Computed values

Crystal	Space group	Method	Result
Fe₅Ni	P4/mmm	DFT-r2SCAN	3d-projected local density of states at the Fermi level per eV per iron atom 0.61; 3d-projected local density of states at the Fermi level per eV per nickel atom 0.29
MnPd₆Zn	P4/mmm	DFT-r2SCAN	3d-projected local density of states at the Fermi level per eV per manganese atom 0.19; 4d-projected local density of states at the Fermi level per eV per palladium atom 0.97; 3d-projected local density of states at the Fermi level per eV per zinc atom 0.009
Ca₃Cu₂Ge₂	Pbcm	DFT-r2SCAN	3d-projected local density of states at the Fermi level per eV per calcium atom 0.063; 3d-projected local density of states at the Fermi level per eV per copper atom 0.041; 4s-projected local density of states at the Fermi level per eV per germanium atom 0.004; 4p-projected local density of states at the Fermi level per eV per germanium atom 0.12
Ca₂Zn₄Al₃	Cmce	DFT-r2SCAN	3d-projected local density of states at the Fermi level per eV per calcium atom 0.43; 3d-projected local density of states at the Fermi level per eV per zinc atom 0.012; 3p-projected local density of states at the Fermi level per eV per aluminum atom 0.40